GaAlSe3 (space group P31c), (10-10) surface; r2SCAN+rVV10; surface energy: 0.63 J/m2
Sr12Ti10GeSiO36 (space group P2/m), (103) surface; r2SCAN; surface energy: 1.26 J/m2
B3 Mo3 Ni1(010) surface (space group Cmcm), no spin; r2SCAN; surface energy: 3.36 J/m2
Al1 Cu2 Mg3(311) surface (space group Fd-3m); r2SCAN; surface energy: 1.23 J/m2
Ge4 Hg10 Pb1 Te20(001) surface (space group I-4); r2SCAN (remark: may be polar); surface energy: 0.21 J/m2
MnTi3N4 (space group Pm-3m), (100) surface; r2SCAN; surface energy: 1.26 J/m2
Mn7Si2B6 (space group Pmmn), (111) surface; r2SCAN; surface energy: 2.18 J/m2
HfOS (hafnium oxysulfide) (space group P213), (111) surface plane; r2SCAN+rVV10; surface energy: 1.12 J/m2